Computed values

crystal  case  method  remark  result
amorphous In-Ga oxide (In:Ga = 1:1)  O atom (bonded to 1 In and 2 Ga; 2.53 Å from the defect) at an O vacancy holding one H (charge -1; as H on metal; the missing O was bonded to 3 In and 1 Ga; nearest metals In at 1.6 Å, Ga at 1.7 Å, In at 2.4 Å, In at 2.4 Å and Ga at 3.6 Å)  HSE06 on r2SCAN geometries  such values missed their lab check; a learned potential made the glass; metals trap two of the electrons, and in HSE06 such forms are almost never as stable as charge +1  ¹⁷O quadrupole coupling C_Q (eQV_zz/h) 4.83 MHz
(110) surface of germanium with every outermost atom terminated by a single fluorine atom  etch step (*Ge)GeF3 + H2O(g) → *GeH + GeF3(OH)(g) (H2O breaking the last Ge-Ge back bond; once the site has reacted with 2 F2), 1.36 nm² supercell  r2SCAN+rVV10  not checked against measurements; may include the relief of strain in an etched pit; other bonds change too  reaction energy from separated reactants to separated products 0.11 eV; energy of reaction from infinitely separated reactants to surface-bound products prior to desorption -0.62 eV; desorption energy E<sub>des</sub> of the volatile product 0.73 eV
aqueous [Hg(NO3)(OH)(H2O)2]  distorted seesaw, singlet, ligand bound by 1 O; ligand, in any protonation state: nitrate  ωB97M-V/SMD//B3LYP-D4 with no outer waters  -  intrinsic atomic orbital partial charge on mercury 1.40 e; intrinsic atomic orbital (IAO) charge of the NO<sub>3</sub> ligand -0.80 e; average IAO charge per water ligand 0.03 e; IAO partial charge of the OH ligand -0.64 e; IAO partial charge of the most positively charged hydrogen atom 0.422 e
a-Si<sub>3</sub>N<sub>4</sub> with 4.3 NH<sub>2</sub> sites/nm² and 4.3 NH sites/nm²  band of the symmetric N-H stretch of hydrogen-bonded NH2 bonded to Si (one mode per cell) at the reacting site after the step N-H* + SiMe3(NMe2) → N-SiMe3* + HNMe2, 1.2 nm² supercell  r2SCAN+rVV10  not checked against measurements; one small patch, and a learned potential made the glass; the product may have lower forms  IR intensity per cell with the field normal to the surface 1.0 km/mol
adsorbate-free Co (0001) facet  surface Co atom (bonded to 9 Co, and to 2 C of the adsorbate; 0.1 Å above the adsorbate-free surface's top heavy atom; one of 2 alike) beside intact adsorbed Pt(MeCp)Me3, surface coverage 1.19 nm⁻²  RPBE ΔSCF on r2SCAN+rVV10 geometries  its lab check passed, but had no case like this; at best metastable, as a reacted form is lower; about the mean of a spin-split line  Co 2p3/2 relative binding energy (substrate line set to zero) -0.16 eV
an extra Ti atom in amorphous Ru50Ti50  relaxed from the largest voids, mean over sites  r2SCAN  a learned potential made the glass  Bader charge of Ti at rest 1.20 e; atomic volume of Ti at its relaxed site from Bader analysis 10.5 Å³; local moment on the Ti atom at its resting site 0 Bohr magnetons; d<sub>min</sub>(Ti–X) at rest, X = any neighbouring atom 2.44 Å
the aqueous cleavage of the Ge-O bond of GeH2(GeH3)-OH (a cluster model of germanium) by OH⁻  3 further explicit waters, etchant at 1 mol/L, associative path  ωB97M-V/C-PCM//B3LYP-D4  this method missed its lab check  G(reactant complex) − G(separated reactants) at 25 °C 9.7 kJ/mol; free energy of TS1 (Ge–O formation with H transfer) relative to the isolated reactants at 25 °C 33.6 kJ/mol; ΔG(INT) vs. separated reactants (adduct, 25 °C) 23.9 kJ/mol; free energy of the second transition state (Ge–O bond breaking and hydrogen transfer) with respect to the isolated reactants at 25 °C 35.6 kJ/mol; relative Gibbs energy of the post-reaction complex (25 °C, separated reactants as zero) 9.8 kJ/mol
amorphous SiO2 with one OH group to six Si (modelled as Si36O75H6)  reaction Si-O + H2S → Si-SH + H-O of one molecule with one Si-O bond, at one 1.63 Å bond picked for a low transition state, with the attacked Si bonded to 4 O, and the leaving O to 2 Si at an angle of 136° to the bond, in the product  r2SCAN+rVV10  the glass is a bond-switching model  net charge on the attacked Si by Bader partitioning 3.13 e; QTAIM charge of the leaving O atom -1.46 e; partial charge (Bader) on the molecule's S -0.63 e; Bader effective charge of the H atom that undergoes transfer 0.66 e